Computed values

Crystal & Space group & Functional & Result \\
\hline
tetragonal Co8LaTh3 & #115 & DFT (r2SCAN) & ρ 9.66 g/cm³; energy above the lowest-energy combination of other phases 59 meV per atom; cohesive energy of the solid 5.01 eV per atom; DOS at the Fermi level 0.64 per eV per atom \\
orthorhombic MoNi3P5 & #31 & r²SCAN+rVV10 & ρ 5.99 g/cm³; cohesive energy of the solid 4.75 eV per atom; DOS at the Fermi level 0.403 per eV per atom \\
Sr3LaScN4 & P21/c & DFT (r2SCAN) & ρ 4.81 g/cm³; energy above the lowest-energy combination of other phases 33 meV per atom; cohesive energy of the solid 4.78 eV per atom \\
Hf3TiN5 & Cmcm & DFT (r2SCAN) & ρ 10.64 g/cm³; energy above the lowest-energy combination of other phases 28 meV per atom; cohesive energy of the solid 7.16 eV per atom; DOS at the Fermi level 0.25 per eV per atom \\
tetragonal AsFePd & #129 & DFT-PBEsol & ρ 9.66 g/cm³; energy above the lowest-energy combination of other phases 34 meV per atom; DOS at the Fermi level 0.99 per eV per atom \\
triclinic AlCO4 & #2 & r²SCAN+rVV10 & ρ 2.51 g/cm³; energy above the lowest-energy combination of other phases 57 meV per atom; cohesive energy of the solid 5.85 eV per atom \\
triclinic AgCu2O4P & #2 & r²SCAN+rVV10 & ρ 5.84 g/cm³; energy above the lowest-energy combination of other phases 49 meV per atom; cohesive energy of the solid 4.63 eV per atom; DOS at the Fermi level 0.06 per eV per atom \\
monoclinic Ba12Bi9Lu5O42 & #12 & r²SCANh & ρ 7.92 g/cm³; energy above the lowest-energy combination of other phases 47 meV per atom \\